Sn4GeSeTe4 (Cm), Se_Sn (q = 0) center (site 4 of 4), 30 atoms/cell | HSE06 hybrid DFT (remark: doubtful: the step to a band edge, which was taken from another method's bands, may not hold here) | calculated energy gap between occupied and unoccupied states 0.000 eV
MoSi3C4 (P3m1), Si_Mo (q = 0) center, 32 atoms/cell | r2SCAN meta-GGA (remark: doubtful: the average over energy may be far from the value at the Fermi level itself, and can even change the other way) | DOS near EF (about ±0.4 eV) 0.204 states/eV per atom
HfTi4N5 (R-3m), O substituting for N (site 2 of 3), 20% O | r2SCAN meta-GGA (remark: doubtful) | c 37.69 Å
V-Mo-Co-Ni compound VMoCo2Ni2 (C2) | PET-OMat-S (machine-learned potential) | E_f -0.08 eV atom⁻¹
Hf2TeSO10 (Pmc2_1) | SevenNet-l3i5 (machine-learned potential) | cell volume per atom 17.7 Å³/atom
Hf2VCN2 (Imm2) | DFT (PBEsol) (remark: not the ground state; doubtful) | length of lattice vector a 3.119 Å | b-axis length 4.433 Å | c 9.331 Å | crystal density 11.53 g/cm³ | mean nearest-neighbor separation 2.157 Å | shortest interatomic distance 2.075 Å
SnSiO4 (I41/amd), (110) surface, 4.6 Å film | HSE06@PBE | calculated VBM–CBM gap 3.23 eV
anduoite (RuAs2) | DFT (PBE) (remark: doubtful: it includes the strain energy of another functional's geometry) | E_f -0.28 eV atom⁻¹
Zn4SeS3 (P-43m) | DFT (PBEsol) | calculated VBM–CBM gap 1.80 eV
Co-Cu compound CoCu (P-6m2) | DFT (PBEsol) (remark: without LO-TO splitting) | highest phonon wavenumber at q = 0 (without LO–TO splitting) 277 cm⁻¹
ilmenite-type LiNbO3 (R-3), (0001) facet, 4.7 Å thick | optB88-vdW | IP 6.88 eV
Rb2AgInBr3Cl3 (Fmm2) | SCAN (remark: doubtful: it includes the strain energy of another functional's geometry) | E_f -1.50 eV atom⁻¹
chromium boride (CrB) (Cmcm), H_i (q = 0) center, 24 atoms/cell | r2SCAN meta-GGA | maximum displacement of a host atom from its unrelaxed position 0.079 Å
cadmium mercury selenide (CdHg4Se5) (I-4m2), (1 0 0) facet, 6.6 Å thick | r2SCAN+D3(BJ) (remark: doubtful: it includes the strain energy of another functional's geometry) | γ_surf 0.35 J m⁻²
InBP2 (P3m1) | DFT (PBEsol) | calculated VBM–CBM gap 0.00 eV
paraguanajuatite (Bi2Se3), two-dimensional crystal, 2-layer slab | PBE+D3(BJ) | mean nearest-neighbor separation 2.900 Å | separation of the outermost nuclei along the surface normal 16.55 Å | mean interlayer distance 9.530 Å